Computed values

Q: What does r²SCAN + T-matrix and Boltzmann transport give for vanadium substituting for silicon in beta-Si3N4 (defect charge +1, concentration 1e20 cm⁻³, carrier-phonon scattering not included) (remark: this method missed its lab check on dopants that give free carriers; the defect's scattering is probably a little low; this method makes the pure crystal's conductivity far too high)?
A: The mean phonon-defect scattering rate at 2 THz (force-constant perturbation only) is 0.29 ns⁻¹, the mean phonon-defect scattering rate at 3 THz (force-constant perturbation only) is 2.9 ns⁻¹, the mean phonon-defect scattering rate at 4 THz (force-constant perturbation only) is 4.3 ns⁻¹, the mean phonon-defect scattering rate at 6 THz (force-constant perturbation only) is 30 ns⁻¹, the mean phonon-defect scattering rate at 8 THz (force-constant perturbation only) is 56 ns⁻¹ and the mean phonon-defect scattering rate at 12 THz (force-constant perturbation only) is 52 ns⁻¹.